Simulation summary

According to r2SCAN, a neutral vacant silver site (VAg) in monoclinic KAgCl3 (C2/c) (30-atom supercell) (remark: doubtful) has a total spin moment per cell of 1 Bohr magnetons and a maximum spin magnetic moment on a single atom of 0.163 Bohr magnetons.
According to r²SCAN+D3(BJ), the (100) surface of NbGeAs (P4/nmm) (10.7 Å film) has a density of states within about 0.2 eV of the Fermi energy of 0.510 states/eV per atom.